First-principles data

Calculations on a (100)-oriented surface of chromium aluminum boride (Cr₂AlB₂) in #65 (4.4 Å film) with r2SCAN+rVV10 (remark: doubtful: it includes the strain energy of another functional's geometry) yield a surface energy σ of 3.45 J m⁻².

Calculations on a (100)-oriented surface of intermetallic SrRhGa in #129 (8.7 Å film) with hybrid DFT (HSE06) (remark: doubtful: it includes the strain energy of another functional's geometry) yield a surface energy σ of 0.99 J m⁻².